DFT results

formula	space group	theory	remark	result	observed
tetragonal AlRu$_2$Ta	P4/mmm, No. 123	PET-OMat-S (machine-learned potential)	-	elastic constant C$_{44}$ 102.8 GPa; Poisson's ratio from the Hill-averaged bulk and shear moduli 0.283; polycrystalline longitudinal sound velocity 5.664 km/s; v$_t$ (polycrystal) 3.117 km/s; Debye temperature Θ$_D$ from the average sound velocity 421.0 K	-
cubic Ti	Fm-3m, No. 225	revPBE	-	elastic constant C$_{44}$ 60.26 GPa; Poisson's ratio from the Hill-averaged bulk and shear moduli 0.343; polycrystalline longitudinal sound velocity 5.858 km/s; v$_t$ (polycrystal) 2.862 km/s; Debye temperature Θ$_D$ from the average sound velocity 367.4 K	Ti (P63/mmc): longitudinal speed of sound 6071 m/s; Ti (hcp, P63/mmc): Poisson's ratio 0.321; Ti (phase not stated): transverse speed of sound 3125 m/s, or 3.125 km/s (polycrystal, 293 K, isotropic, unbounded solid); Ti (α, A3, P63/mmc): Debye temperature 415 K
trigonal BiZnHgI	P3m1, No. 156	PET-MAD-S 1.6+D3(BJ) (machine-learned potential)	-	elastic constant C$_{44}$ 10.78 GPa	-
rhombohedral Cu$_2$AgPt	R-3m, No. 166	PET-OMAD-S (machine-learned potential)	-	elastic constant C$_{44}$ 44.64 GPa; Poisson's ratio from the Hill-averaged bulk and shear moduli 0.344; polycrystalline longitudinal sound velocity 4.288 km/s; v$_t$ (polycrystal) 2.091 km/s; Debye temperature Θ$_D$ from the average sound velocity 291.9 K	-
Ge3SiC	R3m	PET-OMat-S (machine-learned potential)	-	elastic constant C$_{44}$ 50.08 GPa; Poisson's ratio from the Hill-averaged bulk and shear moduli 0.235; empirical Vickers hardness estimate 7.914 GPa; polycrystalline longitudinal sound velocity 5.683 km/s; v$_t$ (polycrystal) 3.346 km/s; Debye temperature Θ$_D$ from the average sound velocity 418.9 K	-
trigonal Ga$_4$TeSe$_2$S	P3m1, No. 156	SevenNet-l3i5+D3(BJ) (machine-learned potential)	-	elastic constant C$_{44}$ 5.40 GPa	-
CuPt-ordered InGaAs2	R3m	PBEsol	doubtful	elastic constant C$_{44}$ 28.34 GPa; Poisson's ratio from the Hill-averaged bulk and shear moduli 0.280; empirical Vickers hardness estimate 4.675 GPa; polycrystalline longitudinal sound velocity 4.353 km/s; v$_t$ (polycrystal) 2.407 km/s; Debye temperature Θ$_D$ from the average sound velocity 269.6 K	-
W2CrO9	P4/mmm	PET-OMat-S (machine-learned potential)	-	elastic constant C$_{44}$ 59.33 GPa; Poisson's ratio from the Hill-averaged bulk and shear moduli 0.218; polycrystalline longitudinal sound velocity 7.294 km/s; v$_t$ (polycrystal) 4.380 km/s; Debye temperature Θ$_D$ from the average sound velocity 597.9 K	-